First-principles data

Compound & System & Method & Remark & Result \\
\hline
a free-standing (111) film of 5 cation layers cut from non-polar orthorhombic (Pbcn) ZrO2 & indexed on a 5.0 × 5.6 × 5.2 Å cell, with 1 HF taken up on each face per 48 Å² cell & r²SCAN+rVV10 & not checked against measurements; the Pbcn crystal isn't quite a minimum; it may have no barrier to the lower form; sensitive to the arrangement of H; only metastable & absolute electrostatic potential energy difference between the vacuum regions on either side of the slab 0.00 eV; change in ionization potential relative to the bare film (from the bulk VBM, averaged over both surfaces) 0.40 eV \\
isolated slab with 6 metal-atom layers built from bulk non-polar Pbcn Hf$_{0.5}$Zr$_{0.5}$O$_2$ in the (001) orientation & indexed on a 5.0 × 5.7 × 5.2 Å cell, Hf and Zr in alternate planes, with 2 H2O taken up on each face per 28 Å² cell & LDA on r²SCAN+rVV10 geometries & not checked against measurements; sensitive to the arrangement of H & absolute electrostatic potential energy difference between the vacuum regions on either side of the slab 0.01 eV \\
freestanding (-111)-oriented monoclinic HfO$_2$ (P21/c) thin film with a thickness of 2 cation layers & with 4 H2O taken up on each face per 44 Å² cell & LDA on r²SCAN+rVV10 geometries & not checked against measurements; some molecules are loosely bound and turn easily; sensitive to the arrangement of H & absolute electrostatic potential energy difference between the vacuum regions on either side of the slab 0.00 eV \\